1. α-Al2O3 in R-3c, Ge on Al's site next to Hf on Al's site, charge -1, spin 1/2, about C3 symmetry, nucleus: Al with 6 O at 1.86 to 1.99 Å, 3.33 Å from the atom with the most spin: HSE06 hybrid DFT ²⁷Al CQ 2.49 MHz, quadrupolar asymmetry parameter ηQ 0.00, net spin within the atom's Voronoi cell 0.011 electrons, Nd↑ − Nd↓ in the atom's PAW sphere 0.001 electrons